Pb3SeTe2 (Immm), (001) slab, thickness t = 20.1 Å; DFT-LDA; electron affinity (EA): 4.69 eV